Within HISS, interstitial K near the interface of Si4O5N2 on Si(001) (0.3 Å into the Si from interface 2, bonded to 1 H + 2 N + 6 O at charge +1, bonded to 1 H + 2 N + 2 O + 2 Si at charge -1) (remark: one site in one model; one charge is only metastable; includes a wider rearrangement of the stack; the same calculation in HSE06 missed its lab check) is found to have a trap energy ET − EV for the 0/-1 transition, referenced to the Si valence band of 1.45 eV.

an O vacancy near the interface of HfO2/SiO2 on Si(001) (model 2) (2.0 Å into the amorphous HfO2 from interface 3, the second interface of SiO2 with HfO2, at a site bonded to 3 Hf) was studied in r2SCAN (remark: one site in one model; one charge is only metastable; the defect moves or rebonds away from this site; a nearby site is lower; a lower state of another sort isn't counted; a lower structure may be missing; the same calculation in HSE06 missed its lab check), where its trap energy ET − EV for the +2/+1 transition, referenced to the Si valence band equals 2.66 eV.

Si-site N complexed with H in the vicinity of the Si(001)–Si3N4 interface (2.1 Å into the Si from interface 1) was studied in HISS (remark: one site in one model; a metastable level in HSE06; includes a wider rearrangement of the stack; the same calculation in HSE06 missed its lab check), where its trap energy ET − EV for the +2/+1 transition, referenced to the Si valence band equals 0.10 eV.

Si-site Pt complexed with H in the vicinity of the Si(001)–SiO2 interface (3.6 Å into the Si from interface 1) was studied in HSE06 (remark: one site in one model; one charge is only metastable; not checked against measurements), where its trap energy ET − EV for the -1/-2 transition, referenced to the Si valence band equals 1.41 eV.

Within r2SCAN, an O vacancy near the interface of Hf0.5Zr0.5O2/SiO2 on the (001) surface of Si (3.6 Å into the amorphous Hf0.5Zr0.5O2 from interface 2, the first interface of SiO2 with Hf0.5Zr0.5O2, at a site bonded to 1 Hf + 3 Zr) (remark: one site in one model; one charge is only metastable; the glass itself may hold the carrier; the defect moves or rebonds away from this site; not converged with the cell's size; a lower structure may be missing; the same calculation in HSE06 missed its lab check) is found to have a trap energy ET − EV for the +2/0 transition, referenced to the Si valence band of 0.82 eV.